Calculated properties

gaseous dmp⁻, singlet, anion of: 3-dimethylaminopropyl radical by ωB97X-D3(BJ) -> ZPVE 4.403 eV
gaseous BCl2(NH3)⁺, singlet, cation of: amminedichloroboron by ωB97X-D3(BJ) -> ZPVE 1.285 eV, minimum harmonic frequency ω$_{min}$ 9 cm^-1, highest harmonic frequency 3507 cm^-1
gaseous V(SiH3)Cl3, name: trichloro(silyl)vanadium by ωB97X-D3(BJ) -> ZPVE 0.796 eV, minimum harmonic frequency ω$_{min}$ 44 cm^-1, highest harmonic frequency 2278 cm^-1
gaseous CoCl(CO)2⁺, quartet, cation of: dicarbonylchlorocobalt by ωB97X-D3(BJ) -> ZPVE 0.439 eV, minimum harmonic frequency ω$_{min}$ 49 cm^-1, highest harmonic frequency 2357 cm^-1